Simulation summary

Calculations on a sheet of Bi3SbS2Te4 [Pm] (2 layers) with rVV10 yield a cleaving energy of 0.4 J/m².
With optB88-vdW, we obtain for a Ni<sub>2</sub>CuAl<sub>4</sub>(11-20) slab [R-3m] (10.1 Å thick) (remark: doubtful: it includes the strain energy of another functional's geometry) a surface formation energy of 1.6 J/m².
With MACE-MPA-0 (machine-learned potential), we obtain for NiSbAs [Pmn21] a cell volume per atom of 19 Å³ per atom.
Calculations on the (101) surface of TiZn [P4/mmm] (9.0 Å film) with DFT (LDA) yield a D(E) averaged from about 0.2 eV below to about 0.2 eV above E<sub>F</sub> of 1.370 states/eV per atom.